DFT results

a collision-limit estimate on PBE0-D3(BJ) with Lindemann falloff gives the gas-phase reaction CH3CH(OH)CH2NCH2 → CH3CH(CH2)OH + CH2N (remark: not checked against measurements) a log10 of the upper limit to the rate constant in s⁻¹ at 300 °C in 100 Pa of N2 of -8.1. a collision-limit estimate on PBE0-D3(BJ) with Lindemann falloff gives the gas-phase reaction Al(C2H5)2(dmap) → Al(C2H5)(dmap) + C2H5 (dmap: 1-dimethylamino-2-propoxide) (remark: not checked against measurements) a log10 of the upper limit to the rate constant in s⁻¹ at 300 °C in 100 Pa of N2 of -9.0. a collision-limit estimate on CCSD(T)//PBE0-D3(BJ) with Lindemann falloff gives the gas-phase reaction RhF4 → RhF3 + F (remark: not checked against measurements; a large T1 diagnostic; the program warned about an electronic state) a log10 of the upper limit to the rate constant in s⁻¹ at 300 °C in 100 Pa of N2 of -12.9. a collision-limit estimate on ωB97M-V//PBE0-D3(BJ) with Lindemann falloff predicts that the gas-phase reaction SiCl3N(C(CH3)(NCH3))(CH3) → SiCl3N(C(CH3)(N))(CH3) + CH3 (remark: not checked against measurements) has a log10 of the upper limit to the rate constant in s⁻¹ at 300 °C in 100 Pa of N2 of -13.4. a collision-limit estimate on CCSD(T)//PBE0-D3(BJ) with Lindemann falloff gives the gas-phase reaction Al(CH2CHCH2)(N(CH3)2)2 → Al(CH2CHCH2)(N(CH3)2) + N(CH3)2 (remark: not checked against measurements) a log10 of the upper limit to the rate constant in s⁻¹ at 300 °C in 100 Pa of N2 of -16.5. a collision-limit estimate on r2SCAN-D4//PBE0-D3(BJ) with Lindemann falloff gives the gas-phase reaction RuF5 → RuF4 + F (remark: not checked against measurements) a log10 of the upper limit to the rate constant in s⁻¹ at 300 °C in 100 Pa of N2 of -10.0. a collision-limit estimate on CCSD(T)//PBE0-D3(BJ) with Lindemann falloff predicts that the gas-phase reaction CF4 → CF3 + F (remark: not checked against measurements) has a log10 of the upper limit to the rate constant in s⁻¹ at 300 °C in 100 Pa of N2 of -33.1. a collision-limit estimate on r2SCAN-D4//PBE0-D3(BJ) with Lindemann falloff predicts that the gas-phase reaction Al(C2H5)2F → Al(C2H5)F + C2H5 (remark: not checked against measurements) has a log10 of the upper limit to the rate constant in s⁻¹ at 300 °C in 100 Pa of N2 of -6.9. a collision-limit estimate on CCSD(T)//PBE0-D3(BJ) with Lindemann falloff gives the gas-phase reaction CF3C(O)CCOH → OHCCCO + CF3 (remark: not checked against measurements) a log10 of the upper limit to the rate constant in s⁻¹ at 300 °C in 100 Pa of N2 of -8.9. a collision-limit estimate on ωB97M-V//PBE0-D3(BJ) with Lindemann falloff gives the gas-phase reaction Al(iPr-amd)(C2H5)2 → Al(iPr-amd)(C2H5) + C2H5 (iPr-amd: N,N'-diisopropylacetamidinate) (remark: not checked against measurements) a log10 of the upper limit to the rate constant in s⁻¹ at 300 °C in 100 Pa of N2 of -11.8. a collision-limit estimate on PBE0-D3(BJ) with Lindemann falloff gives the gas-phase reaction Nb(CH3)3Cl2 → Nb(CH3)2Cl2 + CH3 (remark: not checked against measurements) a log10 of the upper limit to the rate constant in s⁻¹ at 300 °C in 100 Pa of N2 of 2.0. a collision-limit estimate on r2SCAN-D4//PBE0-D3(BJ) with Lindemann falloff predicts that the gas-phase reaction SiCl(CH3)3 → SiCl(CH3)2 + CH3 (remark: not checked against measurements) has a log10 of the upper limit to the rate constant in s⁻¹ at 300 °C in 100 Pa of N2 of -13.6. a collision-limit estimate on ωB97M(2)//PBE0-D3(BJ) with Lindemann falloff predicts that the gas-phase reaction NH2CH2CH2NH2 → 2 CH2NH2 (remark: not checked against measurements) has a log10 of the upper limit to the rate constant in s⁻¹ at 300 °C in 100 Pa of N2 of -9.7. a collision-limit estimate on ωB97M(2)//PBE0-D3(BJ) with Lindemann falloff predicts that the gas-phase reaction Ni(EtCp)2 → Ni(cyclo[C(CH2)CHCHCHCH])(EtCp) + CH3 (remark: not checked against measurements) has a log10 of the upper limit to the rate constant in s⁻¹ at 300 °C in 100 Pa of N2 of -6.0. a collision-limit estimate on ωB97M(2)//PBE0-D3(BJ) with Lindemann falloff predicts that the gas-phase reaction Al(Me-amd)Cl2 → AlCl2 + Me-amd (Me-amd: N,N'-dimethylacetamidinate) (remark: not checked against measurements) has a log10 of the upper limit to the rate constant in s⁻¹ at 300 °C in 100 Pa of N2 of -27.6. a collision-limit estimate on PBE0-D3(BJ) with Lindemann falloff predicts that the gas-phase reaction CH3CH(CH3)OH → CH3C(CH3)OH + H (remark: not checked against measurements) has a log10 of the upper limit to the rate constant in s⁻¹ at 300 °C in 100 Pa of N2 of -16.5. a collision-limit estimate on ωB97M(2)//PBE0-D3(BJ) with Lindemann falloff predicts that the gas-phase reaction SiCl3N(CH3)2 → SiCl3NCH3 + CH3 (remark: not checked against measurements) has a log10 of the upper limit to the rate constant in s⁻¹ at 300 °C in 100 Pa of N2 of -14.4. a collision-limit estimate on CCSD(T)//PBE0-D3(BJ) with Lindemann falloff gives the gas-phase reaction Ru(CH2CHCHCH2)(CO)3 → Ru(CO)3 + CH2CHCHCH2 (remark: not checked against measurements) a log10 of the upper limit to the rate constant in s⁻¹ at 300 °C in 100 Pa of N2 of -5.1. a collision-limit estimate on ωB97M-V//PBE0-D3(BJ) with Lindemann falloff gives the gas-phase reaction AlH2(acac) → AlH(acac) + H (acac: acetylacetonate) (remark: not checked against measurements) a log10 of the upper limit to the rate constant in s⁻¹ at 300 °C in 100 Pa of N2 of -14.9. a collision-limit estimate on PBE0-D3(BJ) with Lindemann falloff gives the gas-phase reaction SiCl2F2 → SiClF2 + Cl (remark: not checked against measurements) a log10 of the upper limit to the rate constant in s⁻¹ at 300 °C in 100 Pa of N2 of -26.1. a collision-limit estimate on ωB97M-V//PBE0-D3(BJ) with Lindemann falloff gives the gas-phase reaction CH3F → CH3 + F (remark: not checked against measurements) a log10 of the upper limit to the rate constant in s⁻¹ at 300 °C in 100 Pa of N2 of -28.4. a collision-limit estimate on PBE0-D3(BJ) with Lindemann falloff gives the gas-phase reaction BF3 → BF2 + F (remark: not checked against measurements) a log10 of the upper limit to the rate constant in s⁻¹ at 300 °C in 100 Pa of N2 of -49.1. a collision-limit estimate on r2SCAN-D4//PBE0-D3(BJ) with Lindemann falloff predicts that the gas-phase reaction Al(CH3)ClI → AlClI + CH3 (remark: not checked against measurements) has a log10 of the upper limit to the rate constant in s⁻¹ at 300 °C in 100 Pa of N2 of -11.5. a collision-limit estimate on ωB97M(2)//PBE0-D3(BJ) with Lindemann falloff predicts that the gas-phase reaction Ni(EtCp)2 → Ni(EtCp) + EtCp (remark: not checked against measurements) has a log10 of the upper limit to the rate constant in s⁻¹ at 300 °C in 100 Pa of N2 of -13.1.